- zircon (ZrSiO4), Ca_Zr: HSE06 distance from the Ca atom to its nearest neighbour, O (charge 0) 2.17 Å, displacement of the Ca atom from the lattice site (charge 0) 0.21 Å, distance from the Ca atom to its nearest neighbour, O (charge -2) 2.25 Å, displacement of the Ca atom from the lattice site (charge -2) 0.00 Å
- aluminum (Fm-3m, #225), W_Al + N_i defect complex, 3.50 Å pair in a 108-site cell, 2 host atoms common to both first shells, N–Al coordination number 4: PBEsol on rescaled r2SCAN geometries (remark: not checked against measurements; the interaction reaches far, so further shells and periodic images may matter; may not be converged with the k-mesh) binding energy (positive if they attract) -0.107 eV